Within PBEsol, a (100)-oriented surface of Fe2Pd6Cu (No. 69) (film 3.9 angstroms in thickness) is found to have an electronic density of states near the Fermi level (within about 0.2 eV) of 0.663 states/eV per atom, a degree of spin polarisation around E_F of -35.66 % and a maximum site-projected spin moment of 3.266 μB. A (100)-oriented surface of Ta4AlSi (No. 97) (film 12.4 angstroms in thickness) was studied in HSE12s, where its electronic density of states near the Fermi level (within about 0.2 eV) equals 0.548 states/eV per atom. Within HSE06, a slab cut parallel to the (100) plane of RuRh8 (thickness ≈ 8 Å, indexed as {110} in the underlying cubic cell) is found to have an electronic density of states near the Fermi level (within about 0.2 eV) of 0.762 states/eV per atom. A (11-20)-oriented surface of Ti (No. 166) (film 7.2 angstroms in thickness) was studied in LDA, where its electronic density of states near the Fermi level (within about 0.2 eV) equals 1.545 states/eV per atom. Within r²SCAN+SOC, Pd5Au2Zn2 (No. 12) is found to have an electronic density of states near the Fermi level (within about 0.2 eV) of 0.399 states/eV per atom. Within vdW-DF3-opt1, Sc2SiTe (No. 166) is found to have an electronic density of states near the Fermi level (within about 0.2 eV) of 0.200 states/eV per atom and a mean magnitude of the group velocity on the Fermi surface of 5.544 10⁵ m/s. Within MVS, the (110) surface of TiMnRuSn (F-43m) (8.7 Å film) (remark: doubtful) is found to have an electronic density of states near the Fermi level (within about 0.2 eV) of 0.663 states/eV per atom, a degree of spin polarisation around E_F of -10.64 % and a maximum site-projected spin moment of 3.871 μB. Within PBEsol, a (100)-oriented surface of PtPd4Ni4 (No. 139) (film 8.0 angstroms in thickness) is found to have an electronic density of states near the Fermi level (within about 0.2 eV) of 1.636 states/eV per atom, a degree of spin polarisation around E_F of -67.78 % and a maximum site-projected spin moment of 0.920 μB.